Simulation summary

Q: What does TASK give for Bi<sub>2</sub>Cu<sub>2</sub>O<sub>4</sub>SSeSn (space group Cmcm, no. 63)?
A: The density of states N(E) averaged over approximately E<sub>F</sub> ± 0.4 eV is 0.144 states/eV per atom.

Q: What does TM give for AgCo<sub>2</sub>S<sub>4</sub> (space group Fd-3m, no. 227)?
A: The density of states N(E) averaged over approximately E<sub>F</sub> ± 0.4 eV is 0.507 states/eV per atom.

Q: What does DFT-PBEsol give for Sc3Hf2TaIr6 (space group Cmmm)?
A: The density of states N(E) averaged over approximately E<sub>F</sub> ± 0.4 eV is 0.631 states/eV per atom, the polycrystalline shear modulus in the Voigt-Reuss-Hill approximation is 78.63 GPa, the E<sub>VRH</sub> is 207.7 GPa, the Hill-averaged Poisson ratio is 0.321, the aggregate compressional wave velocity V<sub>P</sub> is 4.406 km s⁻¹ and the polycrystalline transverse sound velocity is 2.264 km s⁻¹.

Q: What does N12 give for Ag<sub>12</sub>NiPt (space group P-1, no. 2)?
A: The density of states N(E) averaged over approximately E<sub>F</sub> ± 0.4 eV is 0.431 states/eV per atom.

Q: What does OFR2 give for GaNi<sub>2</sub>Pd<sub>8</sub> (space group C2/m, no. 12) (FM ordering)?
A: The density of states N(E) averaged over approximately E<sub>F</sub> ± 0.4 eV is 1.121 states/eV per atom, the near-E<sub>F</sub> spin polarization is -37.12 % and the maximum atom-resolved spin moment is 0.876 μB.

Q: What does vdW-DF-cx give for BaGa<sub>2</sub>MgZn (space group F222, no. 22)?
A: The density of states N(E) averaged over approximately E<sub>F</sub> ± 0.4 eV is 0.451 states/eV per atom.

Q: What does TASK give for VAl2Fe (space group I4/mmm)?
A: The density of states N(E) averaged over approximately E<sub>F</sub> ± 0.4 eV is 0.554 states/eV per atom, the near-E<sub>F</sub> spin polarization is -6.58 % and the maximum atom-resolved spin moment is 2.480 μB.

Q: What does DFT (LDA) give for C12H4Sb2Se2 (space group P-1)?
A: The density of states N(E) averaged over approximately E<sub>F</sub> ± 0.4 eV is 0.116 states/eV per atom.